Computed values

AlFeO6Pr2 (I4/mmm) by r2SCAN -> volume per atom 11.2 A^3/atom